First-principles data

Formula & System & Theory & Remark & Result \\
\hline
monoclinic zirconium(IV) oxide & complex formed by a hafnium atom occupying a zirconium lattice site and a carbon atom occupying an oxygen lattice site, charge -1, spin 1/2, on the O site with 4 Zr at a mean 2.21 Å, about C1 symmetry, nucleus: O with 4 Zr at 2.13 to 2.32 Å, 2.7 Å from the atom with the most spin & hybrid DFT (HSE06) & this charge is never the stable one & principal ¹⁷O hyperfine value (smallest in size) -11.6 MHz; principal ¹⁷O hyperfine value (middle in size) -11.8 MHz; principal ¹⁷O hyperfine value (largest in size) -27.4 MHz; core-polarization part of the isotropic ¹⁷O hyperfine coupling 3.96 MHz \\
amorphous In-Zn-O with In:Zn = 1:2 & O atom (bonded to 1 In and 3 Zn at 1.99 to 2.23 Å), no defects, quench #6 & DFT (r2SCAN) & such values missed their lab check; a learned potential made the glass & quadrupole coupling C_Q of ¹⁷O 4.32 MHz; field-gradient asymmetry η 0.14 \\